DFT results

Co4Pt2Cu (R-3m) | optB88-vdW (remark: doubtful: it includes the strain energy of another functional's geometry) | enthalpy of formation 0.09 eV atom⁻¹
Li2Ga2SeS3 (#5) | PET-MAD-S 1.6+D3(BJ) (machine-learned potential) | enthalpy of formation -1.22 eV atom⁻¹
Cs2AuMnBr6 (#139) | r2SCAN+rVV10 (remark: doubtful: it includes the strain energy of another functional's geometry) | enthalpy of formation -1.45 eV atom⁻¹
Sr2La2O5 (#64) | DFT (PBEsol) | enthalpy of formation -3.12 eV atom⁻¹
Hf4Zr8Ag3Au (I4/mmm) | SevenNet-l3i5 (machine-learned potential) | enthalpy of formation -0.15 eV atom⁻¹
Ti3HfCN3 (#38) | r2SCAN+SOC (remark: doubtful: it includes the strain energy of another functional's geometry) | enthalpy of formation -1.72 eV atom⁻¹
MgMnCu2S4 (I-42m) | HSE06 hybrid DFT (remark: doubtful: it includes the strain energy of another functional's geometry) | enthalpy of formation -0.68 eV atom⁻¹
YSc2Ir3 (#123) | HSE06 hybrid DFT (remark: doubtful: it includes the strain energy of another functional's geometry) | enthalpy of formation -1.13 eV atom⁻¹
PtSbAs (#198) | rMS-RPBEl (remark: doubtful: it includes the strain energy of another functional's geometry) | enthalpy of formation -0.55 eV atom⁻¹
Al2S2Te (I41md) | WC (remark: doubtful: it includes the strain energy of another functional's geometry) | enthalpy of formation -0.87 eV atom⁻¹
ZnIn2SeS3 (#8) | PET-OMat-S (machine-learned potential) | enthalpy of formation -0.63 eV atom⁻¹
Ga3BNP3 (#8) | DFT (PBEsol) | enthalpy of formation -0.31 eV atom⁻¹
cubic K2IrBr6 | r2SCAN+SOC (remark: doubtful: it includes the strain energy of another functional's geometry) | enthalpy of formation -1.23 eV atom⁻¹
Ir10CoAu (#12) | TPSS (remark: doubtful: it includes the strain energy of another functional's geometry) | enthalpy of formation 0.16 eV atom⁻¹
Cd2Sn2As3P (Fmm2) | r2SCAN meta-GGA | enthalpy of formation -0.17 eV atom⁻¹
Fe5As (#65) | DFT-LDA (remark: doubtful: it includes the strain energy of another functional's geometry) | enthalpy of formation 0.01 eV atom⁻¹
Li2ZnSiSe2Te2 (C2) | DFT (PBEsol) | enthalpy of formation -0.63 eV atom⁻¹
CaSn4Se6 (#35) | MS-PBEl (remark: doubtful: it includes the strain energy of another functional's geometry) | enthalpy of formation -0.56 eV atom⁻¹
K3YCl6 (#148) | r2SCAN meta-GGA | enthalpy of formation -2.44 eV atom⁻¹
In2TeSe (R-3m) | PET-MAD-S 1.6 (machine-learned potential) | enthalpy of formation -0.47 eV atom⁻¹
Ta2WMo (#123) | HSE06 hybrid DFT (remark: doubtful: it includes the strain energy of another functional's geometry) | enthalpy of formation -0.15 eV atom⁻¹
Mg2HfTi3O10 (#8) | OFR2 (remark: doubtful: it includes the strain energy of another functional's geometry) | enthalpy of formation -3.19 eV atom⁻¹
PdPtGe (P4/nmm) | HSE06 hybrid DFT (remark: doubtful: it includes the strain energy of another functional's geometry) | enthalpy of formation -0.64 eV atom⁻¹
La4RuCuAu2 (Pmm2) | HSE06 hybrid DFT | enthalpy of formation -0.55 eV atom⁻¹